Calculated properties

W substituting for Ir at the Σ3 (112)[1-10] symmetric tilt grain boundary in CsCl-type IrAl, one solute atom per 0.88 nm² by DFT (r2SCAN) (remark: not checked against measurements) => surface segregation energy from a substitutional site in bulk IrAl, solute at its most stable site on either fracture surface (negative if bound) 0.30 eV